DFT results

According to r2SCAN, Co$_{65}$Hf$_{18}$Nb$_{10}$Ta$_{7}$ metallic glass (remark: a learned potential made the glass) has a specific heat capacity in the harmonic approximation at 500 K of 0.264 kJ/(kg K) and a specific heat capacity in the harmonic approximation at 600 K of 0.266 kJ/(kg K). At the r2SCAN+rVV10 level, an amorphous solid of 12.0% As, 33.0% Ge, 55.0% Se by atoms (remark: a learned potential made the glass) shows a specific heat capacity in the harmonic approximation at 100 K of 0.221 kJ/(kg K), a specific heat capacity in the harmonic approximation at 150 K of 0.267 kJ/(kg K), a specific heat capacity in the harmonic approximation at 200 K of 0.289 kJ/(kg K), a specific heat capacity in the harmonic approximation at 250 K of 0.302 kJ/(kg K), a specific heat capacity in the harmonic approximation at 300 K of 0.309 kJ/(kg K) and a specific heat capacity in the harmonic approximation at 400 K of 0.316 kJ/(kg K).